Computed values

Compound	Space group	Method	Phonon energy ħω below which 50% of the resistivity ρ(77 K) arises [meV]
intermetallic LiRuSn$_{4}$	No. 140	DFT (r2SCAN)	12